compound	symmetry	case	theory	remark	result
tetragonal calcium copper germanide (CaCu2Ge2)	I4/mmm, No. 139	-	RPBE + Boltzmann transport	the same calculation in r2SCAN missed its lab check	phonon-limited electrical resistivity along a at 295 K 14.3 micro-ohm cm; electron-phonon resistivity at 295 K along [001] 7.55 micro-ohm cm; average electrical resistivity over crystal directions at 295 K, phonon scattering only 11.0 micro-ohm cm
hexagonal intermetallic SrAg5	P6/mmm, No. 191	-	RPBE + Boltzmann transport	the same calculation in r2SCAN missed its lab check	phonon-limited electrical resistivity along a at 295 K 11.7 micro-ohm cm; electron-phonon resistivity at 295 K along [001] 4.90 micro-ohm cm; average electrical resistivity over crystal directions at 295 K, phonon scattering only 7.99 micro-ohm cm
epsilon-zirconium dihydride	I4/mmm, No. 139	-	RPBE + Boltzmann transport with electron-phonon scattering	the same calculation in r2SCAN missed its lab check	phonon-limited electrical resistivity along a at 295 K 15.9 micro-ohm cm; electron-phonon resistivity at 295 K along [001] 15.1 micro-ohm cm; 295 K lattice-scattering resistivity ρph (harmonic mean over the three principal axes) 15.6 micro-ohm cm; phonon-limited electron mean free path at 295 K, calculated as ρλ divided by the phonon-limited resistivity 12.5 nm
face-centered cubic thallium	-	-	PBEsol + Boltzmann transport with electron-phonon scattering	the lattice has imaginary phonons at 295 K in one or more functionals; the phonons aren't converged	phonon contribution to the electrical resistivity at 295 K 21.0 micro-ohm cm; phonon-limited electron mean free path at 295 K, calculated as ρλ divided by the phonon-limited resistivity 3.76 nm
HgCd2	I4/mmm	-	PBEsol + Boltzmann transport with electron-phonon scattering	the same calculation in r2SCAN missed its lab check	phonon-limited electrical resistivity along a at 295 K 11.8 micro-ohm cm; electron-phonon resistivity at 295 K along [001] 10.2 micro-ohm cm; 295 K lattice-scattering resistivity ρph (harmonic mean over the three principal axes) 11.2 micro-ohm cm; phonon-limited electron mean free path at 295 K, calculated as ρλ divided by the phonon-limited resistivity 9.43 nm
Li5Ni3N3	P-62m	-	r2SCAN + Boltzmann transport	this method missed its lab check	phonon-limited electrical resistivity along a at 295 K 51.1 micro-ohm cm; electron-phonon resistivity at 295 K along [001] 0.926 micro-ohm cm; average electrical resistivity over crystal directions at 295 K, phonon scattering only 2.68 micro-ohm cm
orthorhombic lutetium monosilicide	Cmcm, No. 63	cell edges c, a, b in order of increasing length	RPBE + Boltzmann transport with electron-phonon scattering	the same calculation in r2SCAN missed its lab check	phonon-limited electrical resistivity along a at 295 K 54.4 micro-ohm cm; ρb(295 K), phonon-limited 33.1 micro-ohm cm; electron-phonon resistivity at 295 K along [001] 9.93 micro-ohm cm; 295 K lattice-scattering resistivity ρph (harmonic mean over the three principal axes) 20.1 micro-ohm cm; phonon-limited electron mean free path at 295 K, calculated as ρλ divided by the phonon-limited resistivity 8.47 nm
D1a Ni4Mo	-	-	r2SCAN + Boltzmann transport with electron-phonon scattering	this method missed its lab check	phonon-limited electrical resistivity along a at 295 K 38.3 micro-ohm cm; electron-phonon resistivity at 295 K along [001] 26.1 micro-ohm cm; 295 K lattice-scattering resistivity ρph (harmonic mean over the three principal axes) 33.2 micro-ohm cm; phonon-limited electron mean free path at 295 K, calculated as ρλ divided by the phonon-limited resistivity 3.22 nm
rock-salt TaC	Fm-3m	-	PBEsol + Boltzmann transport	the same calculation in r2SCAN missed its lab check; the phonons aren't converged; the mean free path is too short for Boltzmann transport to be reliable	phonon contribution to the electrical resistivity at 295 K 15.3 micro-ohm cm; phonon contribution to the electrical resistivity at 373 K 20.1 micro-ohm cm; phonon contribution to the electrical resistivity at 673 K 37.5 micro-ohm cm
CsCl-type TlY	-	-	r2SCAN + Boltzmann transport with electron-phonon scattering	this method missed its lab check	phonon contribution to the electrical resistivity at 295 K 34.8 micro-ohm cm; phonon-limited electron mean free path at 295 K, calculated as ρλ divided by the phonon-limited resistivity 5.46 nm
cubic lithium palladium antimonide (Li2PdSb)	F-43m, No. 216	-	RPBE + Boltzmann transport with electron-phonon scattering	the same calculation in r2SCAN missed its lab check	phonon contribution to the electrical resistivity at 295 K 17.0 micro-ohm cm; phonon-limited electron mean free path at 295 K, calculated as ρλ divided by the phonon-limited resistivity 7.09 nm
NiAs-type SnAu	-	-	PBEsol + Boltzmann transport	the same calculation in r2SCAN missed its lab check	phonon-limited electrical resistivity along a at 295 K 9.64 micro-ohm cm; electron-phonon resistivity at 295 K along [001] 13.5 micro-ohm cm; average electrical resistivity over crystal directions at 295 K, phonon scattering only 10.7 micro-ohm cm
cubic intermetallic Li3Pd	Fm-3m, No. 225	-	RPBE + Boltzmann transport with electron-phonon scattering	the same calculation in r2SCAN missed its lab check	phonon contribution to the electrical resistivity at 295 K 10.5 micro-ohm cm; phonon-limited electron mean free path at 295 K, calculated as ρλ divided by the phonon-limited resistivity 13.0 nm
AlB2-type Ga2Ba	-	-	RPBE + Boltzmann transport with electron-phonon scattering	the same calculation in r2SCAN missed its lab check	phonon-limited electrical resistivity along a at 295 K 75.5 micro-ohm cm; electron-phonon resistivity at 295 K along [001] 237 micro-ohm cm; 295 K lattice-scattering resistivity ρph (harmonic mean over the three principal axes) 97.7 micro-ohm cm; phonon-limited electron mean free path at 295 K, calculated as ρλ divided by the phonon-limited resistivity 2.85 nm
tetragonal intermetallic Pt2CuAl	P4/mmm, No. 123	-	PBEsol + Boltzmann transport with electron-phonon scattering	the same calculation in r2SCAN missed its lab check	phonon-limited electrical resistivity along a at 295 K 12.3 micro-ohm cm; electron-phonon resistivity at 295 K along [001] 9.86 micro-ohm cm; 295 K lattice-scattering resistivity ρph (harmonic mean over the three principal axes) 11.4 micro-ohm cm; phonon-limited electron mean free path at 295 K, calculated as ρλ divided by the phonon-limited resistivity 18.7 nm
α-molybdenum disilicide	I4/mmm, No. 139	-	PBEsol + Boltzmann transport	the same calculation in r2SCAN missed its lab check	phonon-limited electrical resistivity along a at 295 K 17.6 micro-ohm cm; electron-phonon resistivity at 295 K along [001] 12.1 micro-ohm cm; average electrical resistivity over crystal directions at 295 K, phonon scattering only 15.3 micro-ohm cm
tetragonal intermetallic Sc2RuIn	P4/mmm, No. 123	-	RPBE + Boltzmann transport with electron-phonon scattering	the same calculation in r2SCAN missed its lab check	phonon-limited electrical resistivity along a at 295 K 19.0 micro-ohm cm; electron-phonon resistivity at 295 K along [001] 9.68 micro-ohm cm; 295 K lattice-scattering resistivity ρph (harmonic mean over the three principal axes) 14.4 micro-ohm cm; phonon-limited electron mean free path at 295 K, calculated as ρλ divided by the phonon-limited resistivity 12.4 nm
CrB-type yttrium monosilicide	-	-	r2SCAN + Boltzmann transport	this method missed its lab check	phonon-limited electrical resistivity along a at 295 K 71.3 micro-ohm cm; ρb(295 K), phonon-limited 37.0 micro-ohm cm; electron-phonon resistivity at 295 K along [001] 11.7 micro-ohm cm; average electrical resistivity over crystal directions at 295 K, phonon scattering only 23.8 micro-ohm cm
HfNi2Si2	I4/mmm	-	r2SCAN + spin-orbit coupling + Boltzmann transport	the same calculation in r2SCAN missed its lab check	phonon-limited electrical resistivity along a at 295 K 15.5 micro-ohm cm; electron-phonon resistivity at 295 K along [001] 8.44 micro-ohm cm; average electrical resistivity over crystal directions at 295 K, phonon scattering only 12.1 micro-ohm cm
cubic Laves phase LuAl2	Fd-3m, No. 227	-	PBEsol + Boltzmann transport	the same calculation in r2SCAN missed its lab check	phonon contribution to the electrical resistivity at 295 K 24.3 micro-ohm cm; phonon contribution to the electrical resistivity at 373 K 31.2 micro-ohm cm; phonon contribution to the electrical resistivity at 673 K 54.2 micro-ohm cm
1H-CaAlSi	P-6m2	-	PBEsol + Boltzmann transport with electron-phonon scattering	the same calculation in r2SCAN missed its lab check; the phonons aren't converged	phonon-limited electrical resistivity along a at 295 K 52.6 micro-ohm cm; electron-phonon resistivity at 295 K along [001] 218 micro-ohm cm; 295 K lattice-scattering resistivity ρph (harmonic mean over the three principal axes) 70.4 micro-ohm cm; phonon-limited electron mean free path at 295 K, calculated as ρλ divided by the phonon-limited resistivity 2.36 nm
CsCl-type AuLu	-	-	RPBE + Boltzmann transport with electron-phonon scattering	the same calculation in r2SCAN missed its lab check	phonon contribution to the electrical resistivity at 295 K 16.2 micro-ohm cm; phonon-limited electron mean free path at 295 K, calculated as ρλ divided by the phonon-limited resistivity 7.22 nm
B2 PdCu	Pm-3m	-	r2SCAN + Boltzmann transport	this method missed its lab check	phonon contribution to the electrical resistivity at 295 K 3.76 micro-ohm cm; phonon contribution to the electrical resistivity at 373 K 4.57 micro-ohm cm; phonon contribution to the electrical resistivity at 673 K 7.23 micro-ohm cm
cubic Laves phase Mo2Zr	-	-	RPBE + Boltzmann transport	the same calculation in r2SCAN missed its lab check	phonon contribution to the electrical resistivity at 295 K 13.5 micro-ohm cm; phonon contribution to the electrical resistivity at 373 K 17.5 micro-ohm cm; phonon contribution to the electrical resistivity at 673 K 32.8 micro-ohm cm